Simulation summary

tetragonal Ca2Ge3Ni4Si [P-4m2] by DFT (r2SCAN) => 3p orbital population per Si atom (occupied states) 3.1, centre of gravity of the occupied Si 3p states with respect to the Fermi energy -3.55 eV
triclinic Cs2OS2Si [P-1] by r2SCAN+rVV10 => 3p orbital population per S atom (occupied states) 5.0, occupied S 3p band centre relative to the VBM -1.03 eV
tetragonal La2PtZn7 [P-4m2] by DFT (r2SCAN) => 3d orbital population per Zn atom (occupied states) 10, centre of gravity of the occupied Zn 3d states with respect to the Fermi energy -7.34 eV
cubic MgPdRhZn [F-43m] by DFT (r2SCAN) => 4d orbital population per Rh atom (occupied states) 8.9, centre of gravity of the occupied Rh 4d states with respect to the Fermi energy -1.77 eV, 4d orbital population per Pd atom (occupied states) 9.6, centre of gravity of the occupied Pd 4d states with respect to the Fermi energy -3.01 eV, 3d orbital population per Zn atom (occupied states) 10, centre of gravity of the occupied Zn 3d states with respect to the Fermi energy -6.81 eV
monoclinic H6O6Sr2Zn [P21/c] by DFT (r2SCAN) => 3d orbital population per Zn atom (occupied states) 10, occupied Zn 3d band centre relative to the VBM -4.03 eV, 2p orbital population per O atom (occupied states) 5.2, occupied O 2p band centre relative to the VBM -2.66 eV, 1s orbital population per H atom (occupied states) 0.3, occupied H 1s band centre relative to the VBM -5.51 eV
BaSc3(BO3)4 [R32] by DFT (r2SCAN) => 2p orbital population per O atom (occupied states) 4.9, centre of gravity of the occupied O 2p states with respect to the Fermi energy -2.65 eV
CsLiHgF4 [P21/m] by DFT (r2SCAN) => 5p orbital population per Cs atom (occupied states) 5.9, occupied Cs 5p band centre relative to the VBM -5.24 eV, 5d orbital population per Hg atom (occupied states) 9.9, occupied Hg 5d band centre relative to the VBM -3.51 eV, 2p orbital population per F atom (occupied states) 5.8, occupied F 2p band centre relative to the VBM -1.67 eV
CaMg2AsN [P4/mmm] by DFT (r2SCAN) => 4s orbital population per As atom (occupied states) 1.8, occupied As 4s band centre relative to the VBM -10.09 eV, 4p orbital population per As atom (occupied states) 4.9, occupied As 4p band centre relative to the VBM -1.91 eV, 2p orbital population per N atom (occupied states) 5.0, occupied N 2p band centre relative to the VBM -2.75 eV
monoclinic MoO6Sr2Zn [P21/c] by DFT (r2SCAN) => 3d orbital population per Zn atom (occupied states) 9.9, occupied Zn 3d band centre relative to the VBM -4.16 eV, 4d orbital population per Mo atom (occupied states) 3.4, occupied Mo 4d band centre relative to the VBM -4.36 eV, 2p orbital population per O atom (occupied states) 5.1, occupied O 2p band centre relative to the VBM -2.23 eV
CuMnGaSe3 [Cm] by DFT (r2SCAN) => 4p orbital population per Ga atom (occupied states) 1.7, 4p orbital population per Se atom (occupied states) 4.8, occupied Se 4p band centre relative to the VBM -3.67 eV
hexagonal Ga3GePtRhSc3 [P-6] by DFT (r2SCAN) => 4p orbital population per Ge atom (occupied states) 3.2, centre of gravity of the occupied Ge 4p states with respect to the Fermi energy -2.86 eV
Zn3InGa2 [C2/m] by DFT (r2SCAN) => 4s orbital population per Ga atom (occupied states) 1.5, centre of gravity of the occupied Ga 4s states with respect to the Fermi energy -6.22 eV, 4p orbital population per Ga atom (occupied states) 2.8, centre of gravity of the occupied Ga 4p states with respect to the Fermi energy -3.46 eV
orthorhombic Bi2CaMgRa [Cmc21] by r2SCAN+rVV10 => 6s orbital population per Bi atom (occupied states) 1.8, occupied Bi 6s band centre relative to the VBM -10.33 eV, 6p orbital population per Bi atom (occupied states) 4.9, occupied Bi 6p band centre relative to the VBM -1.80 eV
tetragonal Co2GaInMn2Ni2 [P-4m2] by DFT (r2SCAN) => 5s orbital population per In atom (occupied states) 1.3, centre of gravity of the occupied In 5s states with respect to the Fermi energy -6.88 eV, 5p orbital population per In atom (occupied states) 2.8, centre of gravity of the occupied In 5p states with respect to the Fermi energy -3.57 eV, 4s orbital population per Ga atom (occupied states) 1.3, centre of gravity of the occupied Ga 4s states with respect to the Fermi energy -7.48 eV
C15H8Br2N2 [P-1] by r2SCAN+rVV10 => 2p orbital population per C atom (occupied states) 2.7, occupied C 2p band centre relative to the VBM -4.99 eV, 1s orbital population per H atom (occupied states) 0.7, occupied H 1s band centre relative to the VBM -5.97 eV, 2p orbital population per N atom (occupied states) 3.4, occupied N 2p band centre relative to the VBM -3.57 eV
monoclinic Am2Cl8Rb [C2/m] by r2SCAN+rVV10 => 4p orbital population per Rb atom (occupied states) 6.0, centre of gravity of the occupied Rb 4p states with respect to the Fermi energy -8.92 eV, 6d orbital population per Am atom (occupied states) 1.9, 5f orbital population per Am atom (occupied states) 6.1, centre of gravity of the occupied Am 5f states with respect to the Fermi energy -0.95 eV, 3p orbital population per Cl atom (occupied states) 5.3
orthorhombic N4ScYZr2 [Imma] by DFT (r2SCAN) => 2p orbital population per N atom (occupied states) 4.2, centre of gravity of the occupied N 2p states with respect to the Fermi energy -4.54 eV
Zr2TiNi3PdAs4 [Pm] by DFT (r2SCAN) => 4d orbital population per Zr atom (occupied states) 3.2, centre of gravity of the occupied Zr 4d states with respect to the Fermi energy -3.03 eV, 3d orbital population per Ti atom (occupied states) 2.9, centre of gravity of the occupied Ti 3d states with respect to the Fermi energy -2.29 eV, 3d orbital population per Ni atom (occupied states) 8.9, centre of gravity of the occupied Ni 3d states with respect to the Fermi energy -2.24 eV
C12H8CdN8 [C2/c] by r2SCAN+rVV10 => 1s orbital population per H atom (occupied states) 0.7, occupied H 1s band centre relative to the VBM -6.17 eV
huntite-type Al3B4O12Yb by DFT (r2SCAN) => 2p orbital population per B atom (occupied states) 1.0, occupied B 2p band centre relative to the VBM -4.78 eV, 2p orbital population per O atom (occupied states) 5.0, occupied O 2p band centre relative to the VBM -3.02 eV
BaMgAgAs2 [I-4m2] by DFT (r2SCAN) => 4p orbital population per As atom (occupied states) 4.5, centre of gravity of the occupied As 4p states with respect to the Fermi energy -2.24 eV
rhombohedral NiO2Sb [R-3m] by r2SCAN+U => 3d orbital population per Ni atom (occupied states) 8.2, centre of gravity of the occupied Ni 3d states with respect to the Fermi energy -3.21 eV, 5s orbital population per Sb atom (occupied states) 1.5, centre of gravity of the occupied Sb 5s states with respect to the Fermi energy -8.56 eV, 5p orbital population per Sb atom (occupied states) 2.2, centre of gravity of the occupied Sb 5p states with respect to the Fermi energy -4.48 eV
tetragonal Ba2HfN4Nb [P4mm] by DFT (r2SCAN) => 2p orbital population per N atom (occupied states) 4.3, centre of gravity of the occupied N 2p states with respect to the Fermi energy -4.45 eV
LuRu3B2 [P6/mmm] by DFT (r2SCAN) => 2p orbital population per B atom (occupied states) 2.4, centre of gravity of the occupied B 2p states with respect to the Fermi energy -4.00 eV